Calculated properties

With r²SCAN+rVV10, we obtain for polar o-HfO2 with 3.12% of the cations replaced by Si (0 GPa, Hf31SiO64 quasirandom supercell, single configuration) a density (ρ) of 10.355 g/cm3 and an ω_eff of the polar phonons of 300 cm^-1.

Calculations on a free-standing rutile (P42/mnm) TiO2(101) slab with 6 cation layers (2×1 in-plane cell, uptake of 2 HF per face per 50 Å²) with r²SCAN+rVV10 (remark: not checked against measurements) yield an interlayer relaxation between cation layers 1 and 2 relative to the bulk (numbered from the surface, averaged over both faces) of -1.3 %, an interlayer relaxation between cation layers 2 and 3 relative to the bulk (numbered from the surface, averaged over both faces) of 1.8 % and an interlayer relaxation between cation layers 3 and 4 relative to the bulk (numbered from the surface, averaged over both faces) of -1.4 %.

Calculations on wurtzite ZnO with Mg on 50% of the cation sites, with the dopants confined to every second basal plane (stress-free, Zn24Mg24O48 cell) with PBEsol (remark: not checked against measurements) yield a unit-cell edge length a of 3.265 Å and a lattice parameter c of 5.123 Å.

Calculations on the gas-phase dissociation Ru(MeCp)H⁻ → RuH⁻ + MeCp with ωB97M-V//ωB97X-D3(BJ) (remark: not checked against measurements; a ground state's spin is unsure; spin-contaminated) yield a dissociation energy D_0 of 3.58 eV.